Calculated properties

At the DFT (r2SCAN) level, hexagonal Ag₃Pd₂Sr in #191 shows a net magnetic moment μ of 0.00 μB/atom. According to DFT (r2SCAN), rhombohedral CaHf₃N₄ in #166 has a net magnetic moment μ of 0.00 μB/atom. According to r2SCAN+U, triclinic Ir₈La₁₆Ni₇O₄₈Zn in #2 (remark: the magnetic order is undecided) has a net magnetic moment μ of 0.07 μB/atom. According to DFT (r2SCAN), tetragonal Al₂Ni in #139 has a net magnetic moment μ of 0.00 μB/atom.